PBE0-D3(BJ) run on gas-phase reaction AsPh3 → AsPh2 + Ph finished: d(As-C) to the leaving ligand in the reactant = 1.953 Å, Σ(Wiberg-Mayer bond orders) to the leaving ligand = 0.94, relaxed bond stiffness (inverse compliance) of the bond being cleaved = 254 N/m, Bader fragment charge of the leaving ligand before dissociation = -0.32 e, electronic dissociation energy with fragments kept at their geometries in the reactant = 325 kJ mol⁻¹
PBE0-D3(BJ) run on gas-phase reaction As(vinyl)Cl2 → AsCl2 + vinyl finished: d(As-C) to the leaving ligand in the reactant = 1.927 Å, Σ(Wiberg-Mayer bond orders) to the leaving ligand = 0.96, relaxed bond stiffness (inverse compliance) of the bond being cleaved = 269 N/m, Bader fragment charge of the leaving ligand before dissociation = -0.26 e, electronic dissociation energy with fragments kept at their geometries in the reactant = 311 kJ mol⁻¹